Calculated properties

Q: What does RPBE give for B diffusion along the Σ11 (113)[1-10] symmetric tilt grain boundary in bcc W (remark: the same calculation in r2SCAN missed its lab check)?
A: The relative energy of substitutional B, referenced to the most stable B state there is 1.99 eV and the ΔE(B_i) relative to the most stable B state there is 0.00 eV.

Q: What does DFT-PBEsol give for interfacial diffusion of B at the Rh(111)/α-Al<sub>2</sub>O<sub>3</sub>(0001) coincidence interface with Al termination (3:1 surface unit cells, twist angle 30°, in-plane strain in Al<sub>2</sub>O<sub>3</sub> of -2.2% and -2.2%) (remark: the same calculation in r2SCAN missed its lab check; an idealized interface; the cell's two interfaces act on each other across the thin layer)?
A: The relative energy of substitutional B, referenced to the most stable B state there is 1.10 eV and the ΔE(B_i) relative to the most stable B state there is 0.00 eV.

Q: What does DFT-r2SCAN give for grain boundary diffusion of B along the Σ3(112)[1-10] symmetric tilt boundary of fcc Rh (remark: this method missed its lab check)?
A: The relative energy of substitutional B, referenced to the most stable B state there is 1.23 eV and the ΔE(B_i) relative to the most stable B state there is 0.00 eV.